Crystal	System	Functional	Remark	¹⁷O NMR quadrupolar coupling parameter C_Q [MHz]
amorphous InGaZnO4	O atom (bonded to 1 In, 1 Ga and 2 Zn; 3.44 Å from the defect) at an O vacancy holding one H (charge -1; as H on metal; the missing O was bonded to 1 In, 1 Ga and 1 Zn; nearest metals Ga at 1.8 Å, Zn at 2.1 Å, In at 2.6 Å, Zn at 2.7 Å and Zn at 3.3 Å)	LAK on r2SCAN geometries	such values missed their lab check; a learned potential made the glass; it may ionize in a larger cell; metals trap two of the electrons, and in HSE06 such forms are almost never as stable as charge +1; includes a lasting rearrangement of the glass	-1.06